DFT results

Task: estimate the PBE+D3(BJ) result for a nanosheet of BiSbSe₃.
Answer: average two-dimensional elastic modulus E2D 67.14 N/m

Task: estimate the SevenNet-0 (machine-learned potential) result for a nanosheet of HfSSe.
Answer: average two-dimensional elastic modulus E2D 53.79 N/m

Q: What does DFT-PBEsol give for a sheet of ZrSeTe?
A: The average two-dimensional elastic modulus E2D is 48.59 N/m.

Q: What does DFT (LDA) give for a nanosheet of MoS₂?
A: The average two-dimensional elastic modulus E2D is 138.8 N/m.

Q: What does DFT-PBE give for a nanosheet of CdF₂?
A: The average two-dimensional elastic modulus E2D is 37.39 N/m.

Q: What does DFT-PBEsol give for a sheet of InSbSe2Te?
A: The average two-dimensional elastic modulus E2D is 54.78 N/m.

Q: What does PET-OMAD-S (machine-learned potential) give for a sheet of PbBr2?
A: The average two-dimensional elastic modulus E2D is 12.56 N/m.

Q: What does SevenNet-l3i5 (machine-learned potential) give for a nanosheet of Hf₃SnS₈?
A: The average two-dimensional elastic modulus E2D is 59.35 N/m.

Q: What does rev-vdW-DF2 give for a nanosheet of HfS₂?
A: The average two-dimensional elastic modulus E2D is 86.84 N/m.

Q: What does PET-MAD-S 1.6 (machine-learned potential) give for a nanosheet of InTe?
A: The average two-dimensional elastic modulus E2D is 41.45 N/m.

Q: What does PET-OMAD-S (machine-learned potential) give for a nanosheet of SnSeTe?
A: The average two-dimensional elastic modulus E2D is 33.93 N/m.

Q: What does SevenNet-l3i5 (machine-learned potential) give for a sheet of Bi2Se3?
A: The average two-dimensional elastic modulus E2D is 45.15 N/m.

Q: What does DFT (LDA) give for a nanosheet of AlN?
A: The average two-dimensional elastic modulus E2D is 115.0 N/m.

Q: What does DFT-PBE give for a nanosheet of MoSTe?
A: The average two-dimensional elastic modulus E2D is 100.3 N/m.

Task: estimate the MACE-MPA-0 (machine-learned potential) result for a nanosheet of RuO₂.
Answer: average two-dimensional elastic modulus E2D 13.45 N/m

Task: estimate the DFT-PBEsol result for a sheet of SrBi2Se4.
Answer: average two-dimensional elastic modulus E2D 77.01 N/m

Q: What does PET-OMAD-S (machine-learned potential) give for a sheet of TaS2?
A: The average two-dimensional elastic modulus E2D is 91.61 N/m.

Q: What does WC give for a nanosheet of WSSe?
A: The average two-dimensional elastic modulus E2D is 130.1 N/m.

Task: estimate the SevenNet-0 (machine-learned potential) result for a sheet of NbSe2.
Answer: average two-dimensional elastic modulus E2D 53.57 N/m

Task: estimate the DFT-PBE result for a nanosheet of WSTe.
Answer: average two-dimensional elastic modulus E2D 112.0 N/m

Task: estimate the DFT-PBE result for a nanosheet of Sc₂Se₂Te.
Answer: average two-dimensional elastic modulus E2D 79.08 N/m

Task: estimate the PET-OMat-S (machine-learned potential) result for a sheet of PtSe2.
Answer: average two-dimensional elastic modulus E2D 54.73 N/m

Q: What does SevenNet-l3i5 (machine-learned potential) give for a nanosheet of PtTe₂?
A: The average two-dimensional elastic modulus E2D is 18.66 N/m.

Q: What does SevenNet-0 (machine-learned potential) give for a nanosheet of SnS?
A: The average two-dimensional elastic modulus E2D is 23.97 N/m.

Task: estimate the DFT-PBE result for a nanosheet of VSe₂.
Answer: average two-dimensional elastic modulus E2D 75.45 N/m and maximum local spin moment 0.933 μB

Q: What does PET-OMAD-S (machine-learned potential) give for a nanosheet of Pb₂NBr?
A: The average two-dimensional elastic modulus E2D is 37.70 N/m.

Q: What does RPBE give for a nanosheet of MoTe₂?
A: The average two-dimensional elastic modulus E2D is 73.29 N/m.

Task: estimate the DFT-PBEsol result for a nanosheet of SnI₂.
Answer: average two-dimensional elastic modulus E2D 15.08 N/m

Task: estimate the DFT-PBEsol result for a nanosheet of CdI₂.
Answer: average two-dimensional elastic modulus E2D 24.63 N/m

Task: estimate the DFT-PBEsol result for a nanosheet of HgCl₂.
Answer: average two-dimensional elastic modulus E2D 10.35 N/m

Task: estimate the MACE-MPA-0+D3(BJ) (machine-learned potential) result for a sheet of WMoTe4.
Answer: average two-dimensional elastic modulus E2D 71.01 N/m

Q: What does RPBE give for a nanosheet of HfSTe?
A: The average two-dimensional elastic modulus E2D is 55.20 N/m.